Task: estimate the r²SCAN result for Cl on C's site next to Sc on Si's site in 4H-SiC in P63mc (4H polytype, charge -2, on the C site with 4 Si at 1.88 to 1.90 Å and the Si site with 4 C at 1.88 to 1.89 Å) (remark: such values missed their lab check).
Answer: carbon 1s initial-state core-level shift (CLS) in binding energy with respect to the pristine crystal, for the one atom with the lower value among 2 inequivalent types 3.8 Å from the center of the defect -0.58 eV and initial-state C 1s core-level binding energy shift relative to the pristine crystal for an atom 3.8 Å from the defect center (higher value of 2 inequivalent site types at that distance) -0.26 eV

Task: estimate the r²SCAN result for Be on C's site next to O on C's site in C in Fd-3m (charge -2) (remark: such values missed their lab check; one k-point can split like atoms by about 0.3 eV).
Answer: initial-state chemical shift of the C 1s binding energy with respect to the defect-free host, averaged over 2 atoms located 2.7 Å from the center of the defect -1.68 eV, average initial-state C 1s core-level shift (CLS, binding-energy scale) from pristine bulk for 2 atoms in the shell 2.8 Å from the defect center, lower in value of the shell's 2 environments -2.15 eV, C 1s BE(defective) − BE(pristine), initial state only, 2-atom mean for the higher-valued of 2 kinds of site at 2.8 Å from the defect centre -2.02 eV and initial-state chemical shift of the C 1s binding energy with respect to the defect-free host, averaged over 2 atoms located 3.1 Å from the center of the defect -0.98 eV